Q: What does ωB97M-V//ωB97X-D3(BJ) give for the gas-phase dissociation CH2F⁺ → CH2 + F⁺ (remark: not checked against measurements)?
A: The dissociation energy at 0 K is 13.65 eV.

Task: estimate the ωB97M-V//ωB97X-D3(BJ) result for the gas-phase reaction CoCl(NH2)⁻ → Co(NH2)⁻ + Cl (remark: not checked against measurements).
Answer: dissociation energy at 0 K 5.33 eV

Q: What does ωB97M-V//ωB97X-D3(BJ) give for the gas-phase dissociation Ga(OAc)3⁺ (rearranged) → Ga(OAc)2⁺ + OAc (remark: not checked against measurements)?
A: The dissociation energy at 0 K is 1.54 eV.

Q: What does ωB97M-V//ωB97X-D3(BJ) give for F⁺ elimination from TeF5⁺ in vacuum to yield TeF4 (remark: not checked against measurements)?
A: The dissociation energy at 0 K is 8.35 eV.

Q: What does ωB97M-V//ωB97X-D3(BJ) give for CO elimination from gaseous Ir(CO)2⁺ yielding Ir(CO)⁺ (remark: not checked against measurements; a ground state's spin is unsure; the ion may have a lower form)?
A: The dissociation energy at 0 K is 1.90 eV.

Q: What does ωB97M-V//ωB97X-D3(BJ) give for the gas-phase dissociation MgMeCl⁺ → MgCl⁺ + CH3 (remark: not checked against measurements)?
A: The dissociation energy at 0 K is 1.16 eV.

Q: What does ωB97M-V//ωB97X-D3(BJ) give for the gas-phase dissociation nPrCOOH⁺ (rearranged) → CH3CH2CH2CO⁺ + OH (parent molecule: butyric acid) (remark: not checked against measurements)?
A: The dissociation energy at 0 K is 1.92 eV.

Task: estimate the ωB97M-V//ωB97X-D3(BJ) result for the gas-phase dissociation GaMe2(PH3)⁺ → GaMe(PH3)⁺ + CH3 (remark: not checked against measurements).
Answer: dissociation energy at 0 K 3.32 eV